{"formula": "VPt3", "sg": "Pm-3m", "xc": "r2SCAN-L", "remark": "doubtful", "mean Fermi velocity [10⁵ m/s]": 2.505}
{"formula": "Sr2PtGe", "sg": "R3m", "xc": "DFT-PBEsol", "remark": "doubtful", "mean Fermi velocity [10⁵ m/s]": 3.142}
{"formula": "AuZn2Sn", "sg": "P4/mmm", "case": "in the AuZn2Ag lattice", "xc": "TM", "remark": "doubtful", "mean Fermi velocity [10⁵ m/s]": 11.56}
{"formula": "MgSc2Fe", "sg": "P4/mmm", "case": "under biaxial strain of +2% in the (001) plane", "xc": "AM05", "remark": "doubtful", "mean Fermi velocity [10⁵ m/s]": 3.090, "energy relative to the unstrained cell [meV/atom]": 6.518}
{"formula": "TiPo", "sg": "P6_3/mmc", "xc": "DFT-PBEsol", "mean Fermi velocity [10⁵ m/s]": 1.316}
{"formula": "L10 TiRh", "xc": "DFT (r2SCAN)", "mean Fermi velocity [10⁵ m/s]": 3.571}
{"formula": "V2PdLi", "sg": "P4/mmm", "xc": "hybrid DFT (HSE06)", "remark": "doubtful", "mean Fermi velocity [10⁵ m/s]": 4.435}
{"formula": "L12 VPd3", "case": "under biaxial strain of -1% in the (001) plane", "xc": "WC", "remark": "doubtful", "mean Fermi velocity [10⁵ m/s]": 2.102}
{"formula": "ZrTe", "sg": "P-6m2", "case": "+3% uniaxial deformation along [1-100], cell otherwise fixed", "xc": "v2-sregTM", "mean Fermi velocity [10⁵ m/s]": 2.526}
{"formula": "NbRu", "sg": "P4/nmm", "xc": "SCAN", "remark": "doubtful", "mean Fermi velocity [10⁵ m/s]": 2.933}
{"formula": "In2CuSn", "sg": "Fm-3m", "case": "pressurized to 4 GPa", "xc": "hybrid DFT (HSE06)", "remark": "doubtful", "mean Fermi velocity [10⁵ m/s]": 9.464}
{"formula": "L12 Pt3Ag", "sg": "Pm-3m", "case": "-0.5% uniaxial strain along [110]", "xc": "DFT (LDA)", "mean Fermi velocity [10⁵ m/s]": 4.190}
{"formula": "CaIn2Sb", "sg": "P4/mmm", "case": "pressurized to 4.5 GPa", "xc": "HISS", "remark": "doubtful", "mean Fermi velocity [10⁵ m/s]": 8.064}
{"formula": "tetragonal CsO2", "xc": "WC", "mean Fermi velocity [10⁵ m/s]": 0.955}
{"formula": "Ti3Sn", "sg": "Pm-3m", "case": "under biaxial strain of -0.8% in the (001) plane", "xc": "DFT (LDA)", "remark": "doubtful", "mean Fermi velocity [10⁵ m/s]": 1.996}
{"formula": "FeCo2Pd", "sg": "P4/mmm", "case": "in the FeCo2Ni lattice", "xc": "DFT-PBEsol", "mean Fermi velocity [10⁵ m/s]": 3.202, "largest spin moment on one atom [μB]": 2.555, "magnetocrystalline anisotropy (positive for an easy axis) [meV/atom]": -0.014, "magnetocrystalline anisotropy per volume (positive for an easy axis) [MJ/m³]": -0.218, "orbital moment of the most magnetic element [μB]": 0.044}
{"formula": "WMoNi2", "sg": "P4/mmm", "xc": "DFT (LDA)", "remark": "doubtful", "mean Fermi velocity [10⁵ m/s]": 3.609}
{"formula": "PdTe", "sg": "F-43m", "xc": "AM05", "remark": "doubtful", "mean Fermi velocity [10⁵ m/s]": 7.253}
{"formula": "Cu2SnSb", "sg": "P-6m2", "case": "in the Ni2SnSb lattice", "xc": "hybrid DFT (HSE06)", "remark": "doubtful", "mean Fermi velocity [10⁵ m/s]": 10.44}
{"formula": "ZrIr2Co", "sg": "P4/mmm", "case": "under biaxial strain of -3.6% in the (100) plane", "xc": "DFT-PBEsol", "mean Fermi velocity [10⁵ m/s]": 4.174, "energy relative to the unstrained cell [meV/atom]": 54.44, "mean in-plane stress, positive in tension [GPa]": -17.59}
{"formula": "YPt3", "sg": "Pm-3m", "case": "on the lattice of YSn3", "xc": "DFT (r2SCAN)", "remark": "doubtful", "mean Fermi velocity [10⁵ m/s]": 3.080}
{"formula": "Sc2OsPd", "sg": "P4/mmm", "xc": "DFT (LDA)", "remark": "doubtful", "mean Fermi velocity [10⁵ m/s]": 5.137}
{"formula": "NbPt3", "sg": "I4/mmm", "case": "under biaxial strain of +1.2% in the (001) plane", "xc": "DFT-PBEsol", "mean Fermi velocity [10⁵ m/s]": 4.514, "energy relative to the unstrained cell [meV/atom]": 4.133, "mean in-plane stress, positive in tension [GPa]": 4.121}
{"formula": "TaNiGa2", "sg": "P4/mmm", "xc": "MS2", "remark": "doubtful", "mean Fermi velocity [10⁵ m/s]": 4.318}
{"formula": "YbPt", "sg": "Pm-3m", "case": "under biaxial strain of -1.2% in the (111) plane", "xc": "WC", "mean Fermi velocity [10⁵ m/s]": 0.367}
{"formula": "MgIn", "sg": "C2/m", "xc": "DFT (r2SCAN)", "remark": "doubtful", "mean Fermi velocity [10⁵ m/s]": 11.59}
{"formula": "TiSn", "sg": "P6_3/mmc", "xc": "DFT (r2SCAN)", "remark": "doubtful", "mean Fermi velocity [10⁵ m/s]": 2.515}
{"formula": "InSnSb", "sg": "I4mm", "case": "in the InSnBi lattice", "xc": "DFT-PBEsol", "remark": "doubtful", "mean Fermi velocity [10⁵ m/s]": 9.827}
{"formula": "BaSrRhGe", "sg": "R3m", "case": "under biaxial strain of -3% in the (0001) plane", "xc": "DFT-PBEsol", "remark": "doubtful", "mean Fermi velocity [10⁵ m/s]": 2.342}
{"formula": "SiPd2", "sg": "I4/mmm", "case": "+3.38% shear strain between [100] and [001]", "xc": "DFT (r2SCAN)", "remark": "doubtful", "mean Fermi velocity [10⁵ m/s]": 8.265}
{"formula": "HfN", "sg": "P63/mmc", "case": "-0.75% uniaxial strain along [0001]", "xc": "MS-PBEl", "remark": "doubtful", "mean Fermi velocity [10⁵ m/s]": 5.180}
{"formula": "HfAlS2", "sg": "R-3m", "xc": "WC", "remark": "doubtful", "mean Fermi velocity [10⁵ m/s]": 5.668}